According to r²SCAN, ordered AlP0.8Sb0.2 in I-4 has a calculated band gap of 1.71 eV.

At the r²SCAN level, AuAgIn3Sn in Pmm2 (at 3 GPa) shows a longest distance from Ag to its first shell of neighbours of 2.837 Å and a change in volume of -4.108 %.